crystal & space group & system & method & remark & result \\
\hline
ordered Ta$_{0.5}$Nb$_{0.5}$As$_{0.5}$P$_{0.5}$ & Imm2 & - & PET-OMat-S (machine-learned potential) & - & formation energy -0.76 eV per atom \\
MoRe & R-3m & - & GGA-PBE & - & lattice constant a 2.791 Å; lattice constant c 13.71 Å \\
TiNbN$_2$ & P-6m2 & (11-20) facet, 8.7 Å film & r²SCAN & - & density of states within about 0.2 eV of the Fermi level 0.595 states/eV per atom \\
In2Ga3P5 & Cm & Pb substituting for Ga (site 3 of 3), 11.1% Pb & revPBE & doubtful & net spin moment of the cell 0.157 μB; largest spin moment on one atom 0.015 μB \\
FeNiHf2O6 & R3 & - & GGA-PBEsol & - & lattice constant a 5.305 Å; lattice constant c 13.77 Å \\
Sc$_2$GaBi$_3$ & P-6m2 & V$_{Bi}^{0}$ (6-fold site), 24-atom cell, from the pure elements & GGA-PBE & - & formation energy 2.44 eV \\
MgAgAs-type ScAuSn & - & (110) facet, 20.7 Å film & GGA-PBE & - & work function 4.04 eV \\
BaCoFeAs2 & I-4m2 & (100) surface, 3.9 Å film & GGA-PBEsol & doubtful & density of states within about 0.2 eV of the Fermi level 1.595 states/eV per atom \\
ordered Ga$_{0.5}$Al$_{0.5}$N & P3m1 & (11-20) facet, 6.3 Å film & revPBE & - & electron affinity 3.25 eV \\
IrNiGaBi & Pmn21 & (100) surface, 5.9 Å film & LDA & doubtful: it includes the strain energy of another functional's geometry & surface energy 1.47 J/m² \\
CrCl$_3$ & - & 2D slab & HSE & - & magnetic moment 0.75 μB per atom \\
ordered AlTe$_{0.5}$Se$_{0.5}$ & P-6m2 & - & r²SCAN+D4 & - & electron effective mass 0.48 electron masses \\
ZnSnPAs & Pmm2 & Al$_{Zn}$, 1 in 8 & PBE+D3(BJ) & doubtful: it includes the strain energy of another functional's geometry & substitution energy -0.22 eV \\
Au$_3$Cd$_2$ & C2/m & (001) facet, 9.5 Å film & GGA-PBEsol & - & surface energy 0.98 J/m² \\
W$_2$TaMo & Ama2 & - & r²SCAN & - & mean distance from Ta to its 12 nearest neighbours 2.856 Å \\
4H-ZnS & - & In$_{Zn}$ (site 1 of 2), 6.25% In & r²SCAN & - & lattice constant a 3.832 Å; lattice constant c 12.66 Å; mean distance from the doped site to its 4 nearest neighbours 2.593 Å; change in volume per atom 2.866 % \\
Ga$_5$InN$_6$ & P3m1 & - & PBE+D3 & - & calculated widest gap near the Fermi level 0.851 eV; calculated gap between filled and empty levels 0.851 eV \\
CoNi$_3$Si$_8$ & Pmmm & - & LDA (VWN) & - & density of states within about 0.4 eV of the Fermi level 0.184 states/eV per atom \\
ordered W$_{0.5}$Mo$_{0.5}$O$_3$ & Pm & 2D slab, 1 layer & LDA & doubtful & ionization energy 8.44 eV \\
SnGe$_2$Se$_2$Te & P3m1 & (11-20) facet, 4.1 Å film & HSEsol & - & electron affinity 3.86 eV \\
Rh2SiGe & Pmc21 & (010) surface, 6.4 Å film & GGA-PBEsol & - & density of states within about 0.2 eV of the Fermi level 0.405 states/eV per atom \\
ordered Ta$_{0.5}$Nb$_{0.5}$N & P-6 & - & r²SCAN & - & lattice constant a 5.218 Å; lattice constant c 5.829 Å \\
TiPtSe$_2$Te$_2$ & - & Cl$_{Te}$ (next to 3 Ti) in a sheet, 1 in 8 & GGA-PBE & doubtful: it includes the strain energy of another functional's geometry & substitution energy -1.23 eV \\
Zn$_3$S$_2$Se & Imm2 & (010) facet, 17.3 Å film & r²SCAN & - & ionization energy 6.02 eV \\
AgInSn & Amm2 & (010) facet, 8.7 Å film & GGA-PBE & doubtful & density of states within about 0.2 eV of the Fermi level 0.334 states/eV per atom \\
Ru$_5$Ir & R32 & V$_{Ir}^{0}$, 24-atom cell & rev-vdW-DF2 & - & density of states within about 0.4 eV of the Fermi level 0.925 states/eV per atom \\
MnP-type PdSi & Pnma & Al$_{Si}$, 1 in 16 & r²SCAN & - & density of states within about 0.4 eV of the Fermi level 0.243 states/eV per atom \\
Cs$_2$HgGeCl$_6$ & Amm2 & Cu$_{i}^{0}$, 30-atom cell & GGA-PBE & - & density of states within about 0.4 eV of the Fermi level 0.050 states/eV per atom \\
Cu2GeSe3 & Cc & (010) surface, 11.9 Å film & PBEsol+D3(BJ) & - & ionization energy 4.82 eV \\
Ta$_3$Al$_5$ & P4/mmm & V$_{Ta}^{0}$ (site 1 of 3), 32-atom cell, Ta-rich & optB88-vdW & doubtful: it includes the strain energy of another functional's geometry & formation energy 1.75 eV \\
LaGdO$_2$S & P3m1 & - & SevenNet-0 (machine-learned potential) & - & formation energy -3.17 eV per atom \\
SiO$_2$ & - & (110) slab, about 12 Å thick, with Se for the outermost O & HSE06@PBE & - & ionization energy 7.31 eV \\